r²SCAN gives Cs3ZnP2H (No. 8) a computed Eg of 1.48 eV.

HSE06+D3 gives zinc indium telluride (No. 227) a computed Eg of 0.68 eV. Experimentally, ZnIn2Te4 (phase not stated) has a band gap of 1.35 eV (300 K, indirect, unpolarized reflection).